Calculated properties

* N diffusion along the (11-22)[1-100] symmetric tilt grain boundary in hcp Ru: RPBE (remark: the same calculation in r2SCAN missed its lab check) energy difference between substitutional N and the most stable state of N there 1.35 eV, relative energy of interstitial N, referenced to the most stable N state there 0.00 eV
* 4H-SiC (P63mc), vanadium (V, which isn't a vacancy) on Si's site next to a vacancy of Si, on the hexagonal site of Si and the quasi-cubic site of Si, net spin 1 μB at charge 0 and 2 μB at charge -1: DFT (r2SCAN) (remark: the same atoms are lower as another defect; the spin is unsure; may be a broken-symmetry spin state; such barriers missed their lab check, and real ones can be far lower) classical electron-capture energy barrier from the crossing of the configuration-coordinate curves, initial charge 0 1.65 eV, ΔEb for e⁻ capture (Marcus), initial charge state 0 1.51 eV, classical hole capture barrier at charge -1 from the configuration coordinate diagram 0.94 eV, Marcus activation energy for hole capture by the defect in charge state -1 0.87 eV
* Zr adatom on free-standing 1H-MoSe2 monolayer with a Mo monovacancy: rev-vdW-DF2 on r2SCAN+rVV10 geometries (remark: not checked against measurements; a trap on the path costs more to leave; leaving the opening costs more) out-of-plane migration barrier through the layer from the landing site 0.14 eV
* InGaZnO4 in a low-density amorphous state at 5.53 g/cm³, O atom (bonded to 3 In and 1 Ga; 3.10 Å from the defect) at an O vacancy with one H 2.5 Å away (charge -1; as H on metal; the missing O was bonded to 4 In; the metals nearest to the vacant site are In at 1.9 Å, In at 2.0 Å, In at 2.5 Å, In at 2.7 Å and Ga at 3.6 Å): LAK on r2SCAN geometries (remark: such values missed their lab check; a learned potential made the glass; metals trap two of the electrons, and in HSE06 such forms are almost never as stable as charge +1; includes a lasting rearrangement of the glass; the sign means little, as η is near 1) ¹⁷O NMR quadrupolar coupling parameter C_Q -1.91 MHz
* bare Ta(110), ordered monolayer of the phosphonic acid C6H2F5O3P (R-PO(OH)2 → RPO3H* + ½ H2, R = pentafluorophenyl): rev-vdW-DF2 (remark: not checked against measurements; a small difference, which magnifies errors) reaction energy per additional molecule as coverage goes from 3.26 to 3.72 nm⁻² (negative if favourable) -1.2 eV, reaction energy per additional molecule as coverage goes from 3.72 to 4.35 nm⁻² (negative if favourable) -3.2 eV
* amorphous InGaZnO_x (In/Ga/Zn molar ratio 10/1/1), Ga atom (bonded to 5 O; 3.78 Å from the defect) at an O vacancy holding one H (charge +1; as H on metal; the missing O was bonded to 4 In; nearest metals In at 2.0 Å, In at 2.5 Å, In at 2.6 Å, In at 3.4 Å and In at 4.2 Å): LAK on r2SCAN geometries (remark: such values missed their lab check; a learned potential made the glass) ⁷¹Ga C_Q 24.2 MHz
* reaction Ni(EtCp)* → Ni(cyclo[C(CHCH3)CHCHCHCH])* + H* on Al-terminated NiAl(100): harmonic transition-state theory on RPBE//rev-vdW-DF2 log10 of the forward rate constant in s⁻¹ at 200 °C 1.6, log10 of the forward rate constant in s⁻¹ at 300 °C 3.4, log10 of the forward rate constant in s⁻¹ at 400 °C 4.7, 300 °C reverse rate constant per site at unit coverages, log10(k/s⁻¹) 4.4
* interstitial H in amorphous In-Ga-Zn oxide (In:Ga:Zn = 1:3:2), 168-atom sample no. 8: HSE06 (relaxed in HSE06) + transition-state theory with r2SCAN prefactors (remark: a learned potential made the glass; the activation energy is too high, to judge by measurements) log₁₀(D₀ / cm² s⁻¹) for charge state +1, 100–400 °C -1.4
* gaseous Zr(OMe)4(PH3), name: tetramethoxo(phosphine)zirconium: binary-encounter-Bethe (BEB) theory on G0W0 levels//ωB97X-D3(BJ) (remark: not checked against measurements) maximum total electron-impact ionization cross section 30.0 Å², incident electron energy at maximum ionization cross section 77 eV
* wurtzite gallium(III) nitride (No. 186), Li_Ga–S_N pair, lowest-energy configuration for each charge state: HSEsol (remark: not checked against measurements) relaxation volume ΔV_rel of the -1 charge state, Fermi energy at the valence band edge 10.4 Å³, defect relaxation volume in charge state -1 at EF = E_CBM 4.5 Å³, dΔE_f/dε for (001) in-plane biaxial strain (positive in tension), q = -1, εF = 0 at the VBM -171 meV/%, dE_f/dε for uniaxial stress ∥ [100] (ε > 0 in tension, q = -1, EF = E_VBM, min. over orientations) -63 meV/%, maximum strain derivative of the defect formation energy over orientations, uniaxial tension along [100], charge state -1, Fermi level at the VBM -54 meV/%
* the reactant complex of the gas-phase ligand exchange In(CH3)3 + SiCl(CH3)3 → In(CH3)2Cl + Si(CH3)4, singlet: ωB97X-D3(BJ) Si–C separation for the bond created by the reaction 4.08 angstrom, bond order (Mayer) of the Si–C bond formed on going from reactants to products 0.00
* second intermediate in the aqueous cleavage of the Si-O bond of Si(OSiH3)3-OH (a cluster model of SiO2) by HO2⁻ (keeping its O-O bond), 3 further explicit waters, etchant at 1 mol/L, associative path; at this point: adduct: ωB97M-V/SMD//B3LYP-D4 Wiberg bond index of the Si–O bond to the leaving group 0.40, IAO partial charge of the central Si 1.85 e, IAO charge on the leaving O -0.74 e
* gas-phase protolysis Pt(CH3O)(MeCp)(CH3)2 + CH3OH → Pt(CH3O)2(MeCp)(CH3) + CH4: transition-state theory with Eckart tunneling on ωB97M-V//ωB97X-D3(BJ) (remark: this method missed its lab check on rates; part of the path wasn't followed, so the barrier may be higher) log₁₀ of the rate coefficient in cm³ molecule⁻¹ s⁻¹ at 100 °C in the high-pressure limit -37.6, log₁₀ of the rate coefficient in cm³ molecule⁻¹ s⁻¹ at 200 °C in the high-pressure limit -32.7, log₁₀ of the rate coefficient in cm³ molecule⁻¹ s⁻¹ at 300 °C in the high-pressure limit -29.5, log₁₀ of the rate coefficient in cm³ molecule⁻¹ s⁻¹ at 400 °C in the high-pressure limit -27.3
* gas-phase reaction [SiCl2]2 → 2 SiCl2: ωB97M-V//PBE0-D3(BJ) (remark: not checked against measurements) reaction Gibbs energy, ΔrG, at T = 500 K and p = 1 bar -6 kJ/mol, reaction Gibbs energy, ΔrG, at T = 700 K and p = 1 bar -40 kJ/mol
* solid Ga(iPr-guan)2Cl, hypothetical molecular crystal built by substitution into the Al analogue's structure, P21/c, 4 f.u. per primitive cell: PBE0-D4//rev-vdW-DF2 (remark: the same calculation in rev-vdW-DF2 missed its lab check on differences between like compounds) sublimation energy excluding zero-point and thermal contributions 120.3 kJ/mol, ΔH_sub(298 K) estimated as ΔE_static − 2RT 115.4 kJ/mol, ΔE_disp (D4 part of the static sublimation energy) 132.7 kJ/mol
* sphalerite-type ZnS(110) with a 2:1 mix of molecular and dissociated (SH + H) H2S, totaling one molecule per surface Zn, band of the S-H stretch of SH bonded to Zn (one mode per cell) at the reacting site before the step S-H* + MoO2Cl2 → S-MoO2Cl* + HCl, A_cell = 1.2 nm²: rev-vdW-DF2 harmonic frequency ω 2551 cm-1